Within r2SCAN, Ba2PtSn2 [C2/m] is found to have a reflectance dip wavelength of 610 nm and a dip reflectance of 39 %.

Sr7Sb3O2 [I4/mmm] was studied in r2SCAN+rVV10, where its main component Vzz of the EFG tensor at O equals 1.99 ×10²¹ V/m², its oxygen electric field gradient (EFG) asymmetry parameter equals 0.00, its O NQCC (absolute value) equals 1.23 MHz and its highest pure quadrupole resonance frequency of oxygen equals 0.370 MHz.

Mg5In2 [Ibam] was studied in r2SCAN, where its C_abs/V of a small sphere in water (400–700 nm) equals 7.2 μm²/μm³ and its C_abs/V of a small sphere in water (700–1350 nm) equals 2.2 μm²/μm³.

Y3Cu4B4C3 [I4/mmm] was studied in r2SCAN, where its C_abs/V of a small sphere in water (400–700 nm) equals 19 μm²/μm³ and its C_abs/V of a small sphere in water (700–1350 nm) equals 10 μm²/μm³.

Sr2Ca6IrPt [Fm-3m] was studied in r2SCAN, where its compression modulus equals 30 GPa.

Within r2SCAN, V4GeC2As [P-6m2] is found to have an imaginary part of the interband dielectric function at 3 eV of 11 and an imaginary part of the interband dielectric function at 5 eV of 17.

Within r2SCAN, LaMg4Al2 [Cmmm] is found to have a Re(ε) at 633 nm of -14 and an imaginary part of the dielectric function at 633 nm of 27.

Within r2SCAN, LaYInGa [F-43m] is found to have a reflectance at 450 nm of 62 %, a reflectance at 550 nm of 63 %, a reflectance at 633 nm of 63 % and a reflectance at 650 nm of 63 %.

Within r2SCAN+rVV10, Ba2GaTeSe5 [Cmc21] is found to have a tellurium 5s band centre (filled states only, Fermi level at zero) of -11.99 eV, a Te 5p orbital occupancy per atom of 3.4, a Se 4p orbital occupancy per atom of 4.8 and a selenium 4p band centre (filled states only, Fermi level at zero) of -2.87 eV.

RuPt2Sn4 [R-3m] was studied in r2SCAN, where its electronic density of states N(EF) with SO coupling equals 0.43 per eV per atom.

MnAu3 [P4/mmm] was studied in r2SCAN, where its electronic density of states N(EF) with SO coupling equals 0.33 per eV per atom.

Within r2SCAN, SrPd6Si6 [Ibam] is found to have a dNN(Pd–Si) of 2.42 Å and a dNN(Sr–Pd) of 3.25 Å.